DFT results

ωB97M-V//ωB97X-D3(BJ) predicts that gaseous Fe(CO)3(NH3) (name: amminetricarbonyliron) (remark: not checked against measurements; a ground state's spin is unsure) has an adiabatic IE of 6.07 eV.

HSE06 gives interstitial O2 in low-density a-InGaZnO4 (5.24 g/cm³) (at a site beside a void where it rests at charge 0 as a triplet O2 molecule, with O bonded to no metal, and O bonded to Zn at 2.40 Å, Fermi level at the conduction band minimum, against O2 gas) (remark: a learned potential made the glass; not checked against measurements, and a related check on crystals missed; without dispersion; one site in one model) an E_f (q = 0) of 0.20 eV, an E_f (q = -1) of -0.36 eV and an E_f (q = -2) of -0.55 eV.